r2SCAN+rVV10 gives Cs3Ce2SnS6 (space group C2/m) a net moment of 0.00 μB/atom. r2SCAN predicts that CaMg2Zn3 (space group P63/mmc) has an absorption of a small sphere in water (400 to 700 nm) of 11 μm²/μm³ and an absorption of a small sphere in water (700 to 1350 nm) of 3.0 μm²/μm³.